| compound | case | functional | remark | result |
|---|---|---|---|---|
| Si3Ge (P-4m2) with As on 0.521% of the Si sites (1.9×10²⁰ cm⁻³) | ordered alloy, periodic array of neutral dopants, site beside 2 Si and 2 Ge, at the undoped r2SCAN lattice, site symmetry mm2, no spin-orbit coupling | TASK on r²SCAN geometries | the same calculation in HSE06 missed its lab check; another form is close in energy, and other methods may prefer it; the sampled k-points may miss some valleys | Fermi level above the valence band edge 1.003 eV; optical effective mass of the electrons 0.455 m_e; unscreened plasma energy 0.755 eV |
| GaAlAs2 (P-4m2) with Te on 1.56% of the As sites (3.4×10²⁰ cm⁻³) | ordered alloy, periodic array of neutral dopants, at the undoped r2SCAN lattice, no spin-orbit coupling | TASK on r²SCAN geometries | the same calculation in HSE06 missed its lab check; the sampled k-points may miss some valleys | Fermi level above the valence band edge 2.345 eV; optical effective mass of the electrons 0.282 m_e; unscreened plasma energy 1.29 eV |
| heavily I-doped In2O3 (Ia-3) with 1.04% substitution on the O sublattice (4.8×10²⁰ cm⁻³) | periodic charge-neutral doping, pristine r2SCAN lattice constants, SOC not included | DFT-r2SCAN | the same calculation in HSE06 missed its lab check | Fermi level above the valence band edge 2.514 eV; rise of the absorption edge 0.876 eV; optical effective mass of the electrons 0.331 m_e; unscreened plasma energy 1.41 eV |